[r2SCAN] silver aluminum oxide in I-42d: E_form = -2.15 eV atom⁻¹
[r2SCAN+D3(BJ)-ATM] MgTiAu2Si2 in P-6m2: E_form = -0.49 eV atom⁻¹
[r2SCAN] NaHClF in Pmn2_1: E_form = -1.85 eV atom⁻¹
[MACE-MPA-0 (machine-learned potential)] Sc2NO in R-3m: E_form = -2.64 eV atom⁻¹
[LDA] MoTiN2 in P-6 (remark: doubtful: it includes the strain energy of another functional's geometry): E_form = -1.42 eV atom⁻¹
[PBEsol] AlIn5As6 in P-4m2: E_form = -0.23 eV atom⁻¹
[RPA@r2SCAN] InB3N3P in R3m: E_form = -0.18 eV atom⁻¹
[PET-OMat-S (machine-learned potential)] ordered Mg0.5Cd0.5Se in Cm: E_form = -0.94 eV atom⁻¹
[MS0] ThCdNa2Te4 in P2/m (remark: doubtful: it includes the strain energy of another functional's geometry): E_form = -0.93 eV atom⁻¹
[r2SCAN] Al2HfSi in I-4m2: E_form = -0.38 eV atom⁻¹
[rSCAN] ordered Ga0.25Al0.75P0.25Sb0.75 in Cm (remark: doubtful: it includes the strain energy of another functional's geometry): E_form = -0.34 eV atom⁻¹
[HSE06] ordered Sn0.75Si0.25O2 in R-3 (remark: doubtful: it includes the strain energy of another functional's geometry): E_form = -1.75 eV atom⁻¹